Computed values

According to r2SCAN, the vacancy-In pair (V_{Si}–In_{Si}) in elemental silicon (net spin 2 μB at charge -1 and 1 μB at charge -2) (remark: it has rearranged away from the named sites; the spin is unsure; one charge would lose its carrier to a band; such values missed their lab check) has a relaxation energy (charge -1, from the geometry of charge -2) of 0.02 eV, a Huang Rhys factor (charge -1, from the geometry of charge -2) of 0.85, an effective phonon energy (charge -1, along the -1/-2 configuration coordinate) of 29 meV, a relaxation energy (charge -2, from the geometry of charge -1) of 0.02 eV, a Huang Rhys factor (charge -2, from the geometry of charge -1) of 0.82 and an effective phonon energy (charge -2, along the -1/-2 configuration coordinate) of 28 meV.